Simulation summary

With r2SCAN, we obtain for FeGaRu2 (Fm-3m) a plasma frequency of 4.15 eV, a rms Fermi velocity of 3.57 ×10⁵ m/s and a resistivity times mean free path of 11.2 ×10⁻¹⁶ Ω m².

With r2SCAN, we obtain for C2EuNaO6 (Pmc2_1) a hole mass (along a) of 3.5 m_e, a hole mass (along c) of 9.8 m_e and a hole mass (along b) of 39 m_e.

With r2SCAN+rVV10, we obtain for bismuth trisulfide (Bi2S3) (C2/m) a gap slope with pressure of -26.2 meV/GPa, a calculated gap slope with log volume of 1.38 eV, a calculated least direct gap slope with log volume of 0.61 eV and a hydrostatic bulk modulus of 52.6 GPa. Measurements on Bi2S3 (Pnma) find a bulk modulus of 36.6 GPa.

With r2SCAN, we obtain for K2BiPaO6 (Fm-3m) a formation energy of -2.4 eV/atom.

Calculations on CuP4I (P21) with r2SCAN yield an energy above hull of 11 meV/atom, a cohesive energy of 3.24 eV/atom, a density of 3.70 g/cm³ and a formation energy with spin-orbit coupling of -0.123 eV/atom.

With r2SCAN, we obtain for As4BaCu6 (I4/mmm) an interband ε2 (3 eV) of 4.7 and an interband ε2 (5 eV) of 8.1.

With r2SCAN, we obtain for V6RhPt (Pm-3) a states at Fermi level with spin-orbit coupling of 1.02 per eV per atom and a cohesive energy with spin-orbit coupling of 5.21 eV/atom.

Calculations on Ag2GaS3 (Cc) with r2SCAN yield an electrons per atom (filled shells, Ag 4d) of 9.7, a band centre from the Fermi level (filled shells, Ag 4d) of -3.44 eV, an electrons per atom (filled shells, Ga 4s) of 1.0, a band centre from the Fermi level (filled shells, Ga 4s) of -8.06 eV, an electrons per atom (filled shells, Ga 4p) of 1.7 and an electrons per atom (filled shells, S 3p) of 4.7.

Calculations on La2PTe (R-3m) with r2SCAN+rVV10 (remark: metallic, and in good metals electrons carry most of the heat) yield an electronic thermal conductivity by Wiedemann Franz at 300 K (r2SCAN) of 23 W/(m K), a bulk over shear modulus of 1.79, a longitudinal sound speed of 4.49 km/s, a transverse sound speed of 2.54 km/s, a mean sound speed of 2.83 km/s, a Debye temperature of 270 K and a minimum lattice thermal conductivity of 0.55 W/(m K).

With r2SCAN, we obtain for ZrV2Ru3 (P4/mmm) an absorption of a small sphere in water (400 to 700 nm) of 6.5 μm²/μm³ and an absorption of a small sphere in water (700 to 1350 nm) of 3.3 μm²/μm³.

With r2SCAN, we obtain for In3Sc12Zn (P4/mmm) a magnetic moment of 0.4 μB/atom.

Calculations on SrLaZn10 (Pmmm) with r2SCAN yield a field gradient Vzz (Sr) of 1.30 ×10²¹ V/m², a field gradient's asymmetry (Sr) of 0.43, a quadrupole coupling size (Sr) of 9.56 MHz, a highest NQR line (Sr) of 1.57 MHz, a field gradient Vzz (La) of 1.19 ×10²¹ V/m² and a field gradient's asymmetry (La) of 0.51.

With r2SCAN, we obtain for Hf2Pd3Sc (Imma) a resistivity times mean free path along worst axis of 17.1 ×10⁻¹⁶ Ω m².

Calculations on BiMgIn2O6 (R3) with HSE06 yield a calculated band gap of 0.8 eV.

With r2SCAN, we obtain for Au2SnY (Fm-3m) a mean Bader basin volume (Y) of 14.6 Å³, a mean Bader basin volume (Au) of 24.8 Å³ and a mean Bader basin volume (Sn) of 21.5 Å³.

With r2SCAN, we obtain for ScPt2Ge (P63/mmc) an electrons per atom (filled shells, Sc 3d) of 1.7, a band centre from the Fermi level (filled shells, Sc 3d) of -2.54 eV, an electrons per atom (filled shells, Pt 5d) of 9.0, a band centre from the Fermi level (filled shells, Pt 5d) of -3.77 eV, an electrons per atom (filled shells, Ge 4s) of 1.5 and a band centre from the Fermi level (filled shells, Ge 4s) of -9.43 eV.